Crystal  Space group  Case  Functional  Remark  Result
TiMn3Ir2Al2  P-4m2, no. 115  point defect Ta_{Ti}, 1 in 4  r2SCAN  doubtful  density of states within about 0.4 eV of the Fermi level 0.718 states/eV per atom; spin polarisation near the Fermi level -46.45 %; net spin moment of the cell 37.7 μB; largest spin moment on one atom 3.480 μB
ordered Ga0.8Al0.2Sb  F222, no. 22  point defect Se_{Sb} (site 3 of 3), 1 in 15  r²SCAN+SOC  -  density of states within about 0.4 eV of the Fermi level 0.364 states/eV per atom
Ir2In5  -  (001) film, about 11 Å thick, with Ga for the outermost In  HSE06  -  work function 4.21 eV
Y3CuZn2  P4/mmm, no. 123  -  PET-OMAD-S (machine-learned potential)  -  lowest optical phonon at the zone centre (negative if imaginary) 73.74 cm⁻¹
Sc3RuGa2AlZn2  Amm2, no. 38  -  PBEsol  -  longitudinal speed of sound in a polycrystal 5.196 km/s; transverse speed of sound in a polycrystal 2.687 km/s; elastic Debye temperature 348.1 K
HfNbTi2O8(100)  Cmmm, no. 65  9.9 Å film  AM05  -  density of states within about 0.2 eV of the Fermi level 0.350 states/eV per atom; spin polarisation near the Fermi level 25.30 %; largest spin moment on one atom 0.566 μB
Sc2Ag2SnS6  C2/m, no. 12  -  r2SCAN  -  lattice constant a 6.444 Å; lattice constant b 11.22 Å; lattice constant c 6.665 Å; density 4.362 g/cm³; mean distance to the nearest neighbour 2.561 Å; β of the conventional cell 103.1 °
Co2Hf3Si4  C2/m, no. 12  point defect V_{Co}⁰, 27-atom cell  HSE06  -  density of states within about 0.4 eV of the Fermi level 0.359 states/eV per atom
post-perovskite MgGeO3  Cmcm  Nb substituting for Mg, 1 in 6  r2SCAN  doubtful: the moment doesn't fit the electron count, so bands are partly filled on this k-mesh  net spin moment of the cell 2.009 μB; largest spin moment on one atom 1.507 μB
cubic calcium metasilicate perovskite  Pm-3m, no. 221  point defect Y_{Ca}, 25% Y  HSE06  doubtful  net spin moment of the cell 0.250 μB; largest spin moment on one atom 0.147 μB
Ti6WO12(11-20)  R-3, no. 148  9.0 Å film  r2SCAN  -  largest spin moment on one atom 0.659 μB
Mg2Ir2Al(010)  Immm, no. 71  5.6 Å film  r2SCAN  -  mean distance to the nearest neighbour 2.471 Å; distance between the film's outermost nuclei 4.435 Å; shortest distance between two atoms 2.343 Å
CaHf2Ir2  I4/mmm  (100) surface, 6.6 Å film  r2SCAN  -  work function 3.75 eV
SrMgAu(001)  Pnma, no. 62  17.8 Å film  PBEsol  -  density of states within about 0.2 eV of the Fermi level 0.572 states/eV per atom
ordered MoSe1.5Te0.5  Pm, no. 6  point defect Se_{Te}⁰, 24-atom cell  r²SCAN+D3(BJ)  -  density of states within about 0.4 eV of the Fermi level 0.258 states/eV per atom
CdSiSb2  I-42d  -  r2SCAN  -  volume 30.3 Å³/atom
VCo2Ga3  P4/mmm  Hg substituting for Ga (13-fold site), 1 in 12  HSE06  -  substitution energy 1.63 eV
TaCr2  Fd-3m, no. 227  -  LDA  -  density of states within about 0.4 eV of the Fermi level 1.089 states/eV per atom
BaZn2Bi2(100)  I4/mmm, no. 139  7.5 Å film  r2SCAN  -  work function 3.52 eV
LaRhNiP2  P4/nmm  (100) surface, 6.1 Å film  PBEsol+DMFT  -  largest lasting moment of a d shell in the paramagnet 0.066 μB; largest instantaneous moment of a d shell 1.213 μB; mass enhancement of the quasiparticles 1.109
MgCd4ZnTe6  P3m1, no. 156  -  PBEsol  -  elastic constant C13 27.62 GPa; elastic constant C33 73.25 GPa; elastic constant C44 11.69 GPa; Poisson's ratio (Hill average) 0.347
Ti4IrRh  P4/mmm, no. 123  -  PET-OMAD-S (machine-learned potential)  -  formation energy -0.67 eV/atom
bcc Fe  Im-3m  (110) surface, 11.8 Å film  LDA  -  magnetic moment 2.10 μB/atom
CoPdAu2Sn4  C2/m  (010) surface, 4.1 Å film  HSE06  doubtful  density of states within about 0.2 eV of the Fermi level 0.404 states/eV per atom
MgLa2Y(110)  P4mm, no. 99  7.8 Å film  HISS  doubtful: it includes the strain energy of another functional's geometry  surface energy 0.82 J/m2
NbW3Rh4Ni8  I4/mmm, no. 139  -  MACE-MPA-0 (machine-learned potential)  -  formation energy -0.13 eV/atom
Y3PtPd2Sn3  P-62m, no. 189  -  BEEF-vdW  -  computed band gap 0.00 eV
Ti2Nb2NiCu3  Pmm2, no. 25  -  r2SCAN  -  density 7.667 g/cm³; mean distance to the nearest neighbour 2.555 Å; lattice constant a 3.091 Å; lattice constant b 6.195 Å; lattice constant c 6.004 Å; mean distance from Ti to its 14 nearest neighbours 2.864 Å
LaPt2ZnSi(100)  P4/nmm, no. 129  6.3 Å film  PBEsol  -  surface energy 1.27 J/m2
CrPd2Au6  C2/m, no. 12  -  MACE-MPA-0 (machine-learned potential)  not the ground state  volume 17.1 Å³/atom
Y4Zn3Al  Pmmm, no. 47  point defect Hf_{Y} (next to 2 Al and 6 Zn), 1 in 16  MS1  doubtful: it includes the strain energy of another functional's geometry  substitution energy 0.79 eV
Al2AsBi(110)  I-42d, no. 122  4.3 Å film  HSE12+SOC  -  computed band gap 2.16 eV